Calculated properties

When adsorbed atomic H on (0001)-oriented ruthenium precovered with 1.9 × 10¹⁴ EtCp ligands/cm² (1.59 nm² surface supercell) is calculated with rev-vdW-DF2 (remark: this method missed its lab check on clean surfaces; the clean surface's cell may differ in width), the change in adsorption energy from the clean surface (positive if weaker) is 0.01 eV.
We ran optB88-vdW//rev-vdW-DF2 on H2* on F-precovered Mo(110), 10.7 F nm⁻² (1.12 nm² surface supercell) (remark: the same calculation in rev-vdW-DF2 missed its lab check on clean surfaces; an adsorbed state may be short-lived; it may split as it lands; the layer has a lower arrangement that the search missed) and found that its change in adsorption energy from the clean surface (positive if weaker) is 0.12 eV.